Formula  Space group  Case  Theory  Remark  Result  measured
trigonal Hf5NbC6  P-3m1  Sn_Nb defect, 1/4 substitution  PBEsol  -  electronic density of states near the Fermi level (within about 0.4 eV) 0.191 states/eV per atom  -
trigonal TaSiC2  P3m1  As_C defect (next to 3 Si and 1 Ta), 1/18 substitution  PBEsol  -  electronic density of states near the Fermi level (within about 0.4 eV) 0.354 states/eV per atom  -
orthorhombic WIrO4  Cmmm  Ta_W defect, 1/4 substitution  PBE  -  electronic density of states near the Fermi level (within about 0.4 eV) 0.275 states/eV per atom  -
orthorhombic KFe2S3  Cmcm  -  PBE  doubtful  electronic density of states near the Fermi level (within about 0.4 eV) 0.596 states/eV per atom  -
LaFe4P12  Im-3  neutral Fe vacancy, 34-atom cell  r2SCAN  doubtful: the average over energy may be far from the value at the Fermi level itself, and can even change the other way  electronic density of states near the Fermi level (within about 0.4 eV) 0.209 states/eV per atom  -
MnPdGe  P-62m  -  AM05  -  electronic density of states near the Fermi level (within about 0.4 eV) 0.424 states/eV per atom; spin polarization ratio near the Fermi energy -43.22 %; maximum local spin moment 3.313 Bohr magnetons  -
Ge3C  P3m1  -  PBE  -  electronic density of states near the Fermi level (within about 0.4 eV) 0.205 states/eV per atom  -
hexagonal Ti4AlGeC2  P-6m2  at a (0001) biaxial strain of -1.2%, indices referred to the ordered structure's axes  LAK  -  electronic density of states near the Fermi level (within about 0.4 eV) 0.368 states/eV per atom  -
vacancy-ordered double perovskite Rb2WCl6  Fm-3m  -  r2SCAN  doubtful  electronic density of states near the Fermi level (within about 0.4 eV) 0.777 states/eV per atom  -
hexagonal Hf6FeGa2  P-62m  neutral V_Ga defect, supercell size: 27 atoms  PBEsol  -  electronic density of states near the Fermi level (within about 0.4 eV) 1.057 states/eV per atom  -
A15 Mo3Ga  Pm-3n  Al substituting for Ga, 1 in 8  r2SCAN  -  electronic density of states near the Fermi level (within about 0.4 eV) 0.422 states/eV per atom  -
Hf2ZrSe5Te  -  neutral Zr-on-Se antisite (site 4 of 5) in a sheet, 27-atom cell  LDA  -  electronic density of states near the Fermi level (within about 0.4 eV) 0.377 states/eV per atom  -
NiSi2  I4/mcm  neutral C interstitial, under +0.8% of biaxial strain in the (001) plane, 24-atom cell  PBEsol  -  electronic density of states near the Fermi level (within about 0.4 eV) 0.312 states/eV per atom  -
CoZn3O4  Pm  B substituting for Zn (site 3 of 3), 1 in 12  PBE  doubtful  electronic density of states near the Fermi level (within about 0.4 eV) 0.167 states/eV per atom  -
ThOs2Si2  I4/mmm  -  PBEsol  -  electronic density of states near the Fermi level (within about 0.4 eV) 0.493 states/eV per atom  -
Hf2SSe2Te  -  Nb_Hf defect (next to 2 S, 2 Se and 2 Te) in a sheet, 8.33% Nb doping  PBEsol  -  electronic density of states near the Fermi level (within about 0.4 eV) 0.277 states/eV per atom  -
hexagonal TaMoSe4  P-6m2  As_Se defect (next to 3 Mo), 1/16 substitution  rVV10  doubtful  electronic density of states near the Fermi level (within about 0.4 eV) 0.497 states/eV per atom  -
hexagonal BaVSe3  -  -  PW91  -  electronic density of states near the Fermi level (within about 0.4 eV) 0.686 states/eV per atom; spin polarization ratio near the Fermi energy 60.48 %; maximum local spin moment 1.015 Bohr magnetons  -
monoclinic RuRhAl2  Pm  -  PBEsol  doubtful  electronic density of states near the Fermi level (within about 0.4 eV) 0.363 states/eV per atom  -
tetragonal Mo5Ge3  I4/mcm  In_Ge defect (next to 2 Ge and 8 Mo), 16.7% In doping  revPBE  -  electronic density of states near the Fermi level (within about 0.4 eV) 0.637 states/eV per atom  -
hexagonal ZrN  P6_3/mmc  neutral V_N defect, supercell size: 36 atoms  r2SCAN  -  electronic density of states near the Fermi level (within about 0.4 eV) 0.284 states/eV per atom  -
monoclinic Ta4Nb2C3  Cm  -  r2SCAN  -  electronic density of states near the Fermi level (within about 0.4 eV) 0.373 states/eV per atom  -
cubic TiNbCo4  F-43m  neutral Nb_Co defect, supercell size: 24 atoms  PBEsol  -  electronic density of states near the Fermi level (within about 0.4 eV) 1.342 states/eV per atom  -
tetragonal SrRuO3  I4/mcm  -  SCAN  -  electronic density of states near the Fermi level (within about 0.4 eV) 0.265 states/eV per atom; spin polarization ratio near the Fermi energy -84.08 %; maximum local spin moment 1.390 Bohr magnetons  SrRuO3 (perovskite, Pnma): ordered moment 1.4 μB (for Ru, neutron diffraction)
hexagonal Ti3Co3GeSi2  P-62m  -  PBE  -  electronic density of states near the Fermi level (within about 0.4 eV) 0.684 states/eV per atom  -
pyrite-type PtSb2  -  Ga_Pt defect, 1/8 substitution  PBE  -  electronic density of states near the Fermi level (within about 0.4 eV) 0.327 states/eV per atom  -
tetragonal K2ZrWO6  P4/mmm  Al_Zr defect, 1/4 substitution  PBE  -  electronic density of states near the Fermi level (within about 0.4 eV) 0.123 states/eV per atom  -
TaWS2Se2  P3m1  Cl substituting for S (next to 3 W), 1 in 8  r2SCAN+D3(BJ)  -  electronic density of states near the Fermi level (within about 0.4 eV) 0.365 states/eV per atom  -
trigonal Ca3Zn6As3Bi2P  P31m  -  PW91  -  electronic density of states near the Fermi level (within about 0.4 eV) 0.046 states/eV per atom  -
orthorhombic WTe2  -  -  r2SCAN+D3(BJ)  -  electronic density of states near the Fermi level (within about 0.4 eV) 0.224 states/eV per atom  -
HfTaSe4  -  Cl_Se defect (next to 1 Hf and 2 Ta) in a sheet, doped with 12.5% chlorine, biaxially strained in-plane by -3%  RPBE  -  electronic density of states near the Fermi level (within about 0.4 eV) 0.382 states/eV per atom  -
monoclinic Hf4AuAgAl6  C2/m  neutral V_Al defect (next to 4 Al and 2 Au), supercell size: 36 atoms  PBEsol  -  electronic density of states near the Fermi level (within about 0.4 eV) 0.743 states/eV per atom  -